## a-InGaZnO$_4$ (cooling rate 270 K/ps), O atom (bonded to 3 In and 1 Ga; 3.49 Å from the defect) at an O vacancy holding one H (charge -1; as H on metal; the missing O was bonded to 1 In, 1 Ga and 1 Zn; nearest metals Zn at 1.6 Å, In at 2.0 Å, Ga at 2.5 Å, Zn at 3.1 Å and Zn at 3.5 Å)
r2SCAN meta-GGA results
remark: not checked against measurements; a learned potential made the glass; it may ionize in a larger cell; metals trap two of the electrons, and in HSE06 such forms are almost never as stable as charge +1; includes a lasting rearrangement of the glass; without the cell's charged background, about 0.2 eV higher per unit of positive charge; with the core hole its sign may differ
initial-state O 1s binding energy relative to the average for oxygen in the defect-free film: 0.04 eV
initial-state contribution to the O 1s binding energy shift, referenced to the same atom with no defect present: 0.13 eV

## bare monoclinic HfO2(-111), surface Hf atom (bonded to 6 O, and to 2 C of the adsorbate; 1.1 Å below the adsorbate-free surface's top heavy atom) beside intact adsorbed C2H4, coverage 0.76 per nm²
PBEsol ΔSCF on r²SCAN+rVV10 geometries results
remark: its lab check passed, but had no case like this; its calibration, in a metal, may not carry over; less sure for a transition metal in a compound
E$_B$(Hf 4f7/2) (adsorbate-free surface E$_{vac}$ = 0, calibrated to one experimental line): 21.54 eV

## methylated amorphous SiO$_2$ with 2.8 Si-CH$_3$/nm² and 1.4 OH/nm² (model of SiOCH), tricarbonyl(trimethylenemethane)ruthenium adsorbed on a full inhibitor layer of pivalic acid (bound by tBuCOOH + OH* → C5H9O2* + H2O; 0.7 per nm²), 1.45 nm² of surface per supercell
transition-state theory on ωB97M-V//r²SCAN+rVV10 results
remark: not checked against measurements; one patch of a glass that a learned potential made; the slab may have a lower form; with estimated vibrations
log10 of the first-order rate constant for molecular desorption in s⁻¹ at 150 °C: 11.9
log10 of the first-order rate constant for molecular desorption in s⁻¹ at 250 °C: 13.0

## the reaction MoOCl4* → MoCl4* + O* on Mo(110) precovered with 23.2 B per nm², 1.12 nm² cell
harmonic transition-state theory on optB88-vdW//rev-vdW-DF2 results
remark: the same calculation in rev-vdW-DF2 missed its lab check on clean surfaces' barriers; an earlier saddle may be higher; may be too fast, as any rise to the separated fragments isn't counted
log10 of the reactive sticking coefficient at 300 °C: 0.0